surface-hydroxylated m-ZrO2(-111) (4.5 OH_br/nm²), C atom (bonded to O and 2 C, and to O of the surface) of intact adsorbed acetone, surface coverage 0.75 nm⁻²; r²SCAN+rVV10 (remark: a bond of the surface opens); d_C-O 1.37 angstrom; C-C bond distance 1.52 angstrom; interatomic distance of the C-O bond (adsorbate to substrate) 1.48 angstrom; height z (z = 0 at the top heavy atom of the adsorbate-free surface) 1.2 angstrom
clean Ta(110), C atom (in C5O5W; bonded to O and W; one of 2 alike) of reacted W(CO)6 (split into C5O5W (on Ta) and CO (on Ta)), surface coverage 0.81 nm⁻²; r²SCAN+rVV10 (remark: other products may be lower); d_C-O 1.15 angstrom; d_C-W 2.00 angstrom; height z (z = 0 at the top heavy atom of the adsorbate-free surface) 3.6 angstrom